Calculated properties

HSE06 ΔSCF on r2SCAN geometries gives a nearest-neighbor Au_Si–Te_Si pair in Si (charge -1, atom: Te with 3 Si at 2.57 Å and 1 Au at 2.71 Å, part of the defect) (remark: such values missed their lab check, which had only other elements; one k-point can split like atoms by about 0.3 eV) a core-level Te 3d binding-energy shift (relative to Te on Si's site at charge +2) of -1.41 eV. r2SCAN with half a core hole gives an O atom (neighbours Zn at 1.99 Å (which has 3 O), Zn at 2.01 Å (4 O), In at 2.14 Å (5 O), In at 2.19 Å (6 O); 3.48 Å from the defect) at an O vacancy (charge +2; the missing O was bonded to 2 In and 1 Zn; nearest metals In at 2.1 Å, Zn at 2.2 Å, In at 2.3 Å, Zn at 2.6 Å and Zn at 3.2 Å) in amorphous In-Zn-O with In:Zn = 1:2 (broadening of 1 eV, energy axis shifted so the ZnO peak matches experiment) (remark: such values missed their lab check; a learned potential made the glass) an onset of the O K-edge absorption (where the cross-section reaches 0.25 Mb) of 531.16 eV, a centroid of the O K-edge absorption (over 528 to 548 eV) of 538.57 eV, a peak energy of the O K-edge absorption (1st of 3 peaks) of 533.7 eV, a peak energy of the O K-edge absorption (2nd of 3 peaks) of 537.5 eV and a peak energy of the O K-edge absorption (3rd of 3 peaks) of 541.0 eV. ωB97X-D3(BJ) predicts that the reactant complex of the gas-phase protolysis WO(NH2)2F2 + NH3 → WO(NH2)3F + HF (singlet) has an entropy at 298 K and 1 bar relative to the separated reactants of -138.4 J/(mol K) and a total Hirshfeld charge on the first reactant's atoms of -0.27 e. r2SCAN-D4 on a saddle from the learned potential OrbMol-v2 predicts that the protonolysis channel of the gas-phase ZrF4 + (CH3)2NNH2 reaction leading to Zr(CH3N(CH3)NH)F3 + HF (remark: not checked against measurements; DFT didn't confirm this saddle) has a transition-state electronic energy relative to the separated reactants (singlet path) of 23.1 kJ/mol. r2SCAN + SOC + Boltzmann transport with a constant mean free path predicts that Ti2Ni-type Mg2Pd (crystal structure from r2SCAN) (remark: not checked against measurements) has a transverse orbital magnetoresistance Δρ/ρ (averaged over three axes, with field times mean free path at 100 T nm) of 11 %, a transverse orbital magnetoresistance Δρ/ρ (averaged over three axes, with field times mean free path at 1000 T nm) of 180 %, a longitudinal orbital magnetoresistance Δρ/ρ (averaged over three axes, with field times mean free path at 100 T nm) of 5.4 % and a longitudinal orbital magnetoresistance Δρ/ρ (averaged over three axes, with field times mean free path at 1000 T nm) of 50 %. r2SCAN predicts that V_O in α-SnO (spin magnetic moments of 1 and 0 μB in charge states +1 and 0, respectively) (remark: one charge is never the lowest (negative U); the carrier changes its orbital on the way; such barriers missed their lab check, and real ones can be far lower) has a classical capture barrier from the configuration-coordinate curves (electron capture at charge +1) of 0.00 eV. LAK on r2SCAN geometries gives an In atom (bonded to 5 O; 3.60 Å from the defect) at an O vacancy (charge 0; the missing O was bonded to 3 In; nearest metals In at 1.5 Å, In at 2.2 Å, In at 2.6 Å, In at 3.5 Å and Zn at 3.5 Å) in amorphous In-Ga-Zn oxide (In:Ga:Zn = 5:1:6) (remark: such values missed their lab check, which had only other elements; a learned potential made the glass; includes a lasting rearrangement of the glass) a quadrupole coupling C_Q of ¹¹⁵In of -344 MHz. r2SCAN gives Be/Ti co-substituted wurtzite AlN with cation-site fractions of 8.33% Be and 8.33% Ti (zero pressure, single Al40Be4Ti4N48 SQS realization, uniform (no nucleation or domain walls) switching through the layered hexagonal structure) (remark: the same calculation in r2SCAN+rVV10 missed its lab check; real films switch at far lower fields) an intrinsic coercive field from the path's steepest slope (forward) of 22.3 MV/cm and an intrinsic coercive field from the path's steepest slope (backward) of 22.0 MV/cm. rev-vdW-DF2//r2SCAN+rVV10 gives the ligand transfer F* + NbCl5 → Cl* + NbFCl4, which hands Cl to a top Zn atom (originally bonded to 5 F) on ZnF2(110) facet (1.65 nm^2 surface supercell) (remark: r2SCAN+rVV10 missed its lab check on barriers; a higher saddle may lie on the way; a lower path may exist; a more strongly bound state lies off this path; the product has a lower form; the saddle may be that of another motion) an overall barrier (largest rise from any state to a later one, desorption included) of 1.41 eV. HSE06 predicts that a nearest-neighbor Al_B–O_N pair in hexagonal BN (at the measured lattice, charge 0, spin 1/2, about Cs symmetry, nucleus: B with 3 N at 1.44 to 1.45 Å, 2.51 Å from the atom with the most spin, mean of 2 alike) (remark: in a test radical the isotropic part was over 25% off the all-electron value) has an isotropic ¹¹B hyperfine coupling a of -1.07 MHz and an axial ¹¹B hyperfine coupling b (A∥ = a + 2b) of -0.77 MHz. ωB97M-V/SMD//B3LYP-D4 predicts that F⁻ attack on a ScF2(H2O)-OSc(OH)2(H2O) cluster representing Sc2O3 with Sc–O bond rupture in aqueous medium (3 additional explicit water molecules, 1 M etchant, pathway in which the metal first binds the incoming group) (remark: this method missed its lab check; includes the metal's uptake of water; the metal may hold too few waters; forms with a further bridge, which can be much lower, were left out) has a Gibbs energy of the reactant complex relative to the separated reactants (25 °C) of -70.8 kJ/mol, a Gibbs energy of the first intermediate relative to the separated reactants (with the bond whole and a new group other than water on the metal, 25 °C) of -104.1 kJ/mol, a Gibbs energy of the second transition state relative to the separated reactants (2 H transfers, 25 °C) of -50.8 kJ/mol, a Gibbs energy of the second intermediate relative to the separated reactants (with the bond whole and a new group other than water on the metal, 25 °C) of -62.8 kJ/mol and a Gibbs energy of the third transition state relative to the separated reactants (Sc-O breaks, 25 °C) of -54.6 kJ/mol. PBEsol with spin-orbit coupling predicts that an α-In2Se3-type monolayer of GaInS2Se with S-Ga-Se-In-S stacking from the bottom (relaxation started from the polar configuration with the tetrahedral metal site below the octahedral one) (remark: not checked against measurements) has a valence band maximum relative to the vacuum above (at Γ) of -6.285 eV and a conduction band minimum relative to the vacuum above (at Γ) of -5.981 eV.